DFT results

balanced reaction Mo(PF₃)₆(g) + 18 H₂(g) ⟶ Mo(s) + 18 HF(g) + 6 PH₃(g) / r2SCAN+rVV10//rev-vdW-DF2 (remark: this method missed its lab check, putting depositions too far uphill) / ΔE_elec of reaction 12.74 eV / free energy of reaction, ΔGr, at 200 °C and a partial pressure of 1 bar for each gas 8.36 eV / free energy of reaction, ΔGr, at 300 °C and a partial pressure of 1 bar for each gas 7.22 eV / free energy of reaction, ΔGr, at 400 °C and a partial pressure of 1 bar for each gas 6.12 eV
In-Ga-Zn oxide (amorphous, 2:1:1 metal atomic ratio), O atom (neighbours Zn at 1.99 Å (which has 4 O), In at 2.08 Å (5 O), In at 2.08 Å (5 O); 2.75 Å from the defect) at an O vacancy (charge 0; the missing O was bonded to 1 In and 2 Ga; nearest metals Ga at 1.6 Å, Ga at 1.6 Å, In at 2.1 Å, Zn at 3.2 Å and In at 3.2 Å), 1 eV broadening applied, energy calibrant: measured ZnO peak / r2SCAN with a full core hole (remark: not checked against measurements; a learned potential made the glass) / O K-edge XAS peak cross-section (1st of 3 peaks) 0.70 Mb / peak absorption cross section at the oxygen K edge (2nd peak out of 3) 0.99 Mb / O K-edge XAS peak height (absolute cross section, 3rd of 3 peaks) 0.82 Mb
polar orthorhombic (Pca21) ZrO₂ with Ce on 6.25% of the cation sites, (111) layer biaxially strained by -3%, one Zr₃₀Ce₂O₆₄ quasirandom cell, no configurational averaging / r2SCAN+rVV10 / volume per cation site 33.27 Å3 / mean polar off-site displacement of the anion sublattice from fluorite 0.289 angstrom / average biaxial film stress σf (compressive negative) -12.4 GPa
zirconium (Zr) [P6₃/mmc, #194], carbon interstitial at the I2 intrinsic stacking fault on the (0001) plane / RPBE on r2SCAN geometries (remark: not checked against measurements) / defect–fault interaction energy at the energetically preferred fault site, negative if attractive -0.033 eV